First-principles data

[PET-MAD-S 1.6+D3(BJ) (machine-learned potential)] ilmenite-type magnesium metagermanate: bulk modulus = 186 GPa; vs measured: bulk modulus = 187 GPa (ilmenite, cubic-anvil XRD)
[MACE-MPA-0 (machine-learned potential)] Sc2AuAgO4 in P-6m2: bulk modulus = 118 GPa
[PET-MAD-S 1.6 (machine-learned potential)] pyrite-type ruthenium(IV) sulfide in Pa-3: bulk modulus = 166 GPa
[PET-OMAD-S (machine-learned potential)] Nb2VCN2 in P3m1: bulk modulus = 290 GPa
[MACE-MPA-0 (machine-learned potential)] TiHfSe4 in P2_1/m: bulk modulus = 49 GPa
[MACE-MPA-0 (machine-learned potential)] Al4CuAg in I422: bulk modulus = 93 GPa
[SevenNet-l3i5+D3(BJ) (machine-learned potential)] Cd5LiO3F5 in R3m: bulk modulus = 70 GPa
[PET-OMat-S (machine-learned potential)] PbTl in R-3m: bulk modulus = 32 GPa